With DFT-r2SCAN, we obtain for amorphous indium tin zinc oxide (In:Sn:Zn = 1:1:1 in atomic ratio) with interstitial hydrogen (charge state q = -1, hydrogen forming 1.64 and 1.89 Å bonds to Zn and a bond of 2.42 Å to In, with its nearest O at 2.65 Å) (remark: a learned potential made the glass; this method's wavenumbers just missed their lab check) a highest-frequency H vibrational mode (harmonic) of 1458 cm^-1 and a Bader charge on H of -0.46 e.
With DFT-r2SCAN, we obtain for substitutional hydrogen on an oxygen site, H_O, in amorphous indium hafnium zinc oxide (In:Hf:Zn = 3:1:2) (net charge +1, bond lengths: H-Zn 1.69 Å, H-Hf 2.19/2.30 Å, closest H-O contact: 2.47 Å) (remark: a learned potential made the glass; this method's wavenumbers just missed their lab check) a highest-frequency H vibrational mode (harmonic) of 1427 cm^-1 and a Bader charge on H of -0.56 e.